Crystal, Space group, Case, Theory, Remark, Result
gas-phase electron-impact dissociative ionization e + BBrI2 → BI2⁺ + Br + 2e, -, -, CCSD(T)//ωB97X-D3(BJ), not checked against measurements, 0 K thermochemical threshold energy 10.88 eV
amorphous InGaZnO4 with 6.9 OH per nm², -, "surface Ga atom (bonded to 5 O; 4.4 Å below the adsorbate-free surface's top heavy atom) beside reacted GaCl3 (split into Cl2Ga (on O) and Cl (on Zn)), coverage 0.86 per nm²", r2SCAN+rVV10, "one small patch, and a learned potential made the glass; the surface is metastable, as it has a lower form; other products may be lower", Ga-O bond length (min) 1.86 angstrom; longest Ga-O bond distance 2.02 angstrom
"a-SiN:H ([H] = 20 at.%, cell composition Si44N62H26)", -, "reaction Si-H + H2S → Si-SH + H2 of one molecule with one Si-H bond, cleavage of one 1.48 Å bond chosen for a low-lying product, between an attacked Si bonded to 1 H and 3 N and a leaving H bonded to 1 Si", PBE0-D3(BJ) on r2SCAN+rVV10 geometries, the same calculation in r2SCAN+rVV10 missed its lab check on reaction energies; the glass is a bond-switching model, "E_products − E_reactants (free molecule and empty glass as reactants, byproduct removed to the gas phase) -0.98 eV"
B20 CoSi(001) / about 10 Å of melt-quenched TaN / B20 CoSi(001) junction, -, "best of 3 small samples by total energy, bottom/middle/top order, close-packed rows ∥ close-packed rows", RPBE, the same calculation in r2SCAN missed its lab check; a learned potential made the glass, W_sep (rigid) at the weakest rigid cut 3.58 J/m^2; relaxed separation work at the cut weakest under rigid separation 2.98 J/m^2; rigid work of separation (between the lower CoSi and the TaN) 3.64 J/m²; rigid work of separation (between the TaN and the upper CoSi) 3.96 J/m²
a-InGaZnO (In:Ga:Zn = 2:1:1), -, "O atom (bonded to 3 In and 1 Zn; 3.83 Å from the defect) at interstitial H (charge +1; as a hydroxyl; nearest metals Ga at 2.5 Å, Zn at 2.6 Å, In at 2.7 Å, Zn at 2.8 Å and In at 3.0 Å)", DFT-r2SCAN, "such values missed their lab check; a learned potential made the glass; includes a lasting rearrangement of the glass; the sign means little, as η is near 1", ¹⁷O quadrupole coupling constant (C_Q) 1.70 MHz; EFG asymmetry parameter η 0.93
free-standing (011) slab of polar orthorhombic (Pca21) Hf0.5Zr0.5O2 with 8 cation layers, -, "polar along c, alternating Hf/Zr cation planes, 37 Å² surface cell with 1 O per face exchanged for 2 Cl each, faces named after the polarization direction as cut", r2SCAN on r2SCAN+rVV10 geometries, "not checked against measurements; the film left that phase as it relaxed, and what it became depends on the search", "slab excess energy over the bulk crystal and isolated HCl and H2O at 0 K, divided by the combined area of both faces 0.725 J/m^2; relative energy (references: monoclinic P21/c bulk, free HCl and free H2O, 0 K) 266.6 meV per cation; vacuum level difference between the polar faces (positive minus negative) -0.08 eV"
gas-phase reaction TiH(OEt)3 → Ti(OEt)2 + EtOH, -, -, PBE0-D3(BJ), not checked against measurements; the saddle lies below the separated products; the products need a change of spin, "one-step enthalpic barrier at 298 K 234.0 kJ mol⁻¹; entropy change from reactants to transition state at 298 K and 1 bar, one step 7 J/(mol K)"
otherwise H-covered 4H-SiC(0001), -, "reaction CH3* → CH2* + H* (decomposition of an adsorbed fragment; the group's H moves to a surface Si atom that is two bonds from its site) at two neighbouring top atoms (Si-CH3 and bare Si), 0.98 nm² cell", rev-vdW-DF2//r2SCAN+rVV10, r2SCAN+rVV10 missed its lab check on barriers, activation energy barrier (Ea) 1.30 eV; ΔE‡_rev 0.66 eV
gas-phase dissociation Li(allyl)⁻ → Li + allyl⁻, -, -, ωB97M-V//ωB97X-D3(BJ), not checked against measurements; more diffuse functions might bind the anion more, E_diss at 0 K 1.79 eV
reaction Ru(CH2CHCHCH2)(PhEt)* → Ru(PhEt)* + CH2CHCHCH2* on Ru(10-11), -, PhEt: ethylbenzene, harmonic transition-state theory on rev-vdW-DF2, "this method missed its lab check on barriers; the barrier may be far too high, as the path may not begin at the reactant's lowest pose; the saddle is mainly another motion than the bond's breaking", "log₁₀ of the forward rate constant kf (s⁻¹) at 200 °C 7.7; log₁₀ of the forward rate constant kf (s⁻¹) at 300 °C 8.8; log₁₀ of the forward rate constant kf (s⁻¹) at 400 °C 9.5; log₁₀(k_−1/s⁻¹), reverse step, per site with θ = 1 for each reacting adsorbate, T = 300 °C 8.1; log10 of the reactive uptake coefficient per gas-surface collision at T = 300 °C 0.0"
amorphous hydrogenated silicon carbonitride (a-SiCN:H) containing 39 at.% hydrogen (Si36N22C28H54 model), -, "one HCl molecule, one amorphous cell, at the diffusion path's bottleneck, nearest atom 0.97 Å from its center in the gas-free matrix, minimum penetrant–matrix distance H–H 1.86 Å", transition-state theory on r2SCAN+rVV10, "not checked against measurements; the glass is a bond-switching model; for the intact gas, which may also react with the glass; the gas reacts beyond the saddle; one of the path's saddles is unconfirmed, so the barrier may be too low; the top is approximate, as no saddle converged; uncertain by an order of magnitude or more; a real film may be far more permeable", "log10(P in mol/m/s/Pa) for the given cell, dilute-gas regime, 200 °C -22.6; log10(P in mol/m/s/Pa) for the given cell, dilute-gas regime, 400 °C -20.2"
cubic Al3Sc, Pm-3m, "atomic site-swapping disorder, chemical long-range order 0.74 on a scale from 0 for random to 1 for ordered", r2SCAN on PBEsol geometries, -, "electronic density of states at the Fermi energy, N(EF) 0.43 states/(eV atom); excess energy per atom over the defect-free crystal 0.145 eV per atom"
quartz (SiO2), P3_221, "complex of substitutional germanium on the silicon site and an oxygen vacancy (Ge_Si–V_O), charge -1, spin 1/2, about C1 symmetry, nucleus: Si with 4 O at 1.57 to 1.63 Å, 3.27 Å from the atom with the most spin", DFT-HSE06, "a lower, rearranged state exists; the isotropic part lacks core polarization", weakest principal silicon-29 hyperfine coupling -30.2 MHz; intermediate-magnitude principal value of the ²⁹Si hyperfine tensor -30.4 MHz; ²⁹Si principal hyperfine coupling constant of largest magnitude -37.8 MHz
gas-phase reaction Hf(N(CH3)2)4 → Hf(N(CH3)2)3(CH3N) + CH3, -, -, PBE0-D3(BJ), not checked against measurements, ΔH_rxn at 298 K 335.1 kJ mol⁻¹; entropy change on reaction at a temperature of 298 K and a pressure of 1 bar 178 J/(mol K)
gaseous Ti(OH)3, -, name: trihydroxotitanium, B2GP-PLYP-D3(BJ)//ωB97X-D3(BJ), not checked against measurements, vertical ionization energy 7.52 eV; adiabatic ionisation potential (AIP) 7.28 eV; AEA 0.18 eV; vertical detachment energy of the anion 0.93 eV
isolated Al atom on substrate-free 1H-WSe2 single layer with a same-side Se vacancy pair on nearest-neighbour sites of the upper face, -, "deposited from above, final relaxed position, 79 atoms in the periodic sheet", HSE06+rVV10 on r2SCAN+rVV10 geometries, -, E_HOMO − E_vac (atom side) -5.37 eV; LUMO energy relative to the vacuum level on the atom's side -4.42 eV